Computed values

When UPaLi2O6 (R-3, #148) is calculated with DFT (r2SCAN), the other spins edge below the valence band top is 1.86 eV and the other spins edge above the conduction band bottom is 0.10 eV.

We ran DFT (r2SCAN) on AlPt4Mn3 (I4/mmm, #139) and found that its volume is 14.7 Å³ per atom.

When LiAg2Br2Cl (Cmc21) is calculated with r²SCAN+rVV10, the mean electron effective mass is 0.35 electron masses.

When Al3FeZn2O8 (R-3m, #166) is calculated with r²SCAN+U, the mean Bader basin volume (Zn) is 10.4 Å³, the mean Bader basin volume (Fe) is 7.4 Å³, the mean Bader basin volume (Al) is 3.2 Å³ and the mean Bader basin volume (O) is 12.4 Å³.

When Zr2Ni2Zn (P4/mbm) is calculated with DFT (r2SCAN), the plasma frequency is 3.75 eV, the rms Fermi velocity is 3.32 ×10⁵ m/s, the resistivity times mean free path is 12.9 ×10⁻¹⁶ Ω m², the lowest plasma frequency is 3.26 eV, the highest plasma frequency is 4.57 eV and the resistivity times mean free path along best axis is 10.0 ×10⁻¹⁶ Ω m².

When Np2KCl8 (P-1, #2) is calculated with r²SCAN+U, the electrons per atom (filled shells, K 3p) is 6.0, the band centre from the Fermi level (filled shells, K 3p) is -12.68 eV, the electrons per atom (filled shells, Np 6d) is 1.9, the electrons per atom (filled shells, Np 5f) is 3.9, the band centre from the Fermi level (filled shells, Np 5f) is -1.27 eV and the electrons per atom (filled shells, Cl 3p) is 5.4.

When Ga2AuMg2 (C2/m, #12) is calculated with DFT (r2SCAN), the absorption of a small sphere in water (400 to 700 nm) is 10 μm²/μm³ and the absorption of a small sphere in water (700 to 1350 nm) is 3.8 μm²/μm³.

When USr2KO5 (Immm, #71) is calculated with r²SCAN+U, the electron mass (along a) is 2.3 m_e, the electron mass (along c) is 2.7 m_e and the electron mass (along b) is 2.8 m_e.

When Zr10RhSb5 (I422) is calculated with DFT (r2SCAN), the electrons per atom (filled shells, Zr 4d) is 3.2, the band centre from the Fermi level (filled shells, Zr 4d) is -1.77 eV, the electrons per atom (filled shells, Rh 4d) is 8.2, the band centre from the Fermi level (filled shells, Rh 4d) is -2.79 eV, the electrons per atom (filled shells, Sb 5s) is 1.4 and the band centre from the Fermi level (filled shells, Sb 5s) is -10.31 eV.

We ran hybrid DFT (HSE06) on PbAg2K3Cl9 (P-3m1, #164) and found that its computed band gap with spin-orbit coupling is 0.00 eV.

We ran DFT (r2SCAN) on In9Ni2Sr (P6/mmm, #191) and found that its colour CIELAB (L*) is 86, its colour CIELAB (a*) is 1, its colour CIELAB (b*) is 1 and its colour CIELAB (C*) is 2.

When C8H6BrNS2 (P2_1, #4) is calculated with r²SCAN+rVV10, the nearest neighbours (C–H) is 1.08 Å, the nearest neighbours (C–N) is 1.30 Å, the nearest neighbours (C–C) is 1.39 Å, the nearest neighbours (C–S) is 1.73 Å and the nearest neighbours (C–Br) is 1.90 Å.

We ran DFT (r2SCAN) on NpCa2LiO6 (R3, #146) and found that its energy above hull is 81 meV/atom, its cohesive energy is 5.62 eV/atom, its density is 5.31 g/cm³ and its formation energy with spin-orbit coupling is -2.946 eV/atom.

When Pu2ScCaO8 (P2, #3) is calculated with r²SCAN+U, the electrons per atom (filled shells, Sc 3d) is 1.1, the band centre from the valence band top (filled shells, Sc 3d) is -3.46 eV, the electrons per atom (filled shells, Pu 6d) is 1.5, the band centre from the valence band top (filled shells, Pu 6d) is -3.81 eV, the electrons per atom (filled shells, Pu 5f) is 4.7 and the band centre from the valence band top (filled shells, Pu 5f) is -2.09 eV.

When Ga2InSc5 (I4/mcm, #140) is calculated with DFT (r2SCAN), the volume is 21.9 Å³ per atom.

We ran DFT (r2SCAN) on Zn4CuPd (C2/m, #12) (remark: metallic, and in good metals electrons carry most of the heat) and found that its electronic thermal conductivity by Wiedemann Franz at 300 K is 110 W/(m K), its bulk over shear modulus is 4.05, its longitudinal sound speed is 4.39 km/s, its transverse sound speed is 1.89 km/s, its mean sound speed is 2.14 km/s, its Debye temperature is 268 K and its minimum lattice thermal conductivity is 0.80 W/(m K).

We ran r²SCAN+rVV10 on Cs2BrF (P4/nmm) and found that its formation energy is -2.44 eV per atom.

We ran DFT (r2SCAN) on IrLa4 (I4_1/amd, #141) and found that its net magnetic moment is 0.16 μB per atom.

We ran DFT (r2SCAN) on Cs2HAsO4·2H2O (P2_1/c, #14) and found that its elastic constant (C11) is 34.4 GPa, its elastic constant (C12) is 18.3 GPa, its elastic constant (C13) is 22.9 GPa, its elastic constant (C22) is 46.5 GPa, its elastic constant (C23) is 25.0 GPa and its elastic constant (C33) is 36.2 GPa.

We ran r²SCAN+rVV10 on Nb3K2Cl9 (C2/m, #12) and found that its elastic constant (C46) is -0.7 GPa.

We ran DFT (r2SCAN) on Pt2MgK2O6 (C2/m, #12) and found that its cohesive energy with spin-orbit coupling is 4.29 eV/atom.

When Ga3In4PdBa2 (P-4m2, #115) is calculated with DFT (r2SCAN), the resistivity times mean free path along worst axis is 33.1 ×10⁻¹⁶ Ω m².

We ran r²SCAN+rVV10 on C18H26N4NiO4 (P-1, #2) and found that its magnetisation is 0.051 T.

We ran DFT (r2SCAN) on CuPd14Ta (P4/mmm, #123) and found that its reflectance (450 nm) is 61 %, its reflectance (550 nm) is 64 %, its reflectance (633 nm) is 67 % and its reflectance (650 nm) is 67 %.